First-principles data

CsCl-type CsBr (space group Pm-3m) was studied in MS0, where its electron band mass equals 0.34 m0.
Within PET-OMAD-S (machine-learned potential), CuNi₂AuIn₂ (space group #65) (+1.5% strain applied along the [001] axis) is found to have an atomic volume of 17 Å³/atom.
Within B1WC, CsCl-type baria (space group #221) is found to have an atomic volume of 17 Å³/atom.
Cu₃Sn (space group #194) ((112̄0)-plane biaxial strain: +1.2%) was studied in PBEsol (remark: doubtful), where its D(E) averaged from about 0.2 eV below to about 0.2 eV above EF equals 0.287 states/eV per atom.
UAsTe (space group #129) was studied in r2SCAN, where its polycrystalline shear wave velocity equals 2.064 km s⁻¹ and its Debye temperature from elastic constants equals 230.2 K.
Sc₅Bi₄S (space group #139) was studied in HSEsol, where its computed band gap equals 0.0 eV.
Within HSE06, thoreaulite (Ta₂SnO₆) (at 20 GPa) is found to have a longest Ta bond length in the first coordination shell of 2.059 angstrom and a volume strain εV of -18.48 %.
CrIr₇ (space group #225) was studied in PBEsol, where its longitudinal sound speed in the polycrystalline material equals 5.659 km s⁻¹, its polycrystalline shear wave velocity equals 3.341 km s⁻¹ and its Debye temperature from elastic constants equals 459.3 K.
Within TASK, Hf₄SnS₉Se (space group #156) is found to have an electron band mass of 0.59 m0.
Rh₃MnAs₄ (space group #6) was studied in PBEsol, where its lowest optical-branch frequency at the BZ center (negative for an imaginary mode) equals 98.73 cm^-1.
Within HSE06, Cu₄CdHgBr₈ (space group #38) is found to have an E_form of -0.7 eV/atom.
Pb₂Cd₂S₃Se (space group #160) was studied in MACE-MPA-0+D3(BJ) (machine-learned potential) (remark: without LO-TO splitting), where its ω_max(Γ) equals 271 cm^-1.
SiH₈ (space group #119) (at 2 GPa) was studied in LDA, where its atomic volume equals 7 Å³/atom.
Sc3GaAl4N8 (space group Cm) (+2% biaxial strain in the (010) plane) was studied in HSE06, where its computed band gap equals 4.2 eV.
Within HSE06, Cs₃RbRhO₄ (space group #8) (+3.6% shear, axes [010] and [100]) is found to have a computed band gap of 2.4 eV.
Pt2Ni3Al5 (space group C2/m) (+3% biaxial strain in the (001) plane, other dimensions held) was studied in HSE06, where its D(E) averaged from about 0.2 eV below to about 0.2 eV above EF equals 0.299 states/eV per atom, its strain energy per atom equals 28.39 meV per atom and its direction-averaged in-plane stress σip (positive for tension) equals 10.81 GPa.
Within PBEsol, Cd₅HgSTe₅ (space group #25) is found to have an atomic volume of 32 Å³/atom.
Within PBEsol, SrLiSb (space group P63/mmc) (remark: doubtful) is found to have a mean clamped-ion dielectric constant of 10.47 and an isotropically averaged refractive index n(λ → ∞) of 3.236.
Au₄AgCuAl₂ (space group #166) (+6.75% shear, axes [112̄0] and [11̄00]) was studied in LDA, where its D(E) averaged from about 0.2 eV below to about 0.2 eV above EF equals 0.258 states/eV per atom.
Within mTASK, dimagnesium silicate (Mg₂SiO₄) (space group #12) is found to have an onset of the high-absorption region (α ≥ 10/μm) of 8.456 eV, a reflectivity R(λ = 589 nm) of 5.195 %, a refractive index at 589 nm of 1.591, an optical constant k at λ = 589 nm of 0.000, a refractive index at 193 nm of 1.706 and an optical constant k at λ = 193 nm of 0.000. As measured, Mg2SiO4 (forsterite) has a refractive index of 1.67 (at 589 nm, single value for birefringent crystal).
Within PET-OMat-S (machine-learned potential), Pb4GeSe2Te3 (space group I4mm) is found to have an atomic volume of 32 Å³/atom.
PrBiSe₃ (space group #63) was studied in PBEsol, where its computed band gap equals 0.0 eV.
CsCuSe (space group #194) (in the unit cell of TlCuSe) was studied in PBEsol, where its electron band mass equals 0.34 m0.
BeCN₂ (space group #122) ((001)-plane biaxial strain: +0.75%) was studied in PBE0, where its computed minimum direct band gap equals 6.714 eV.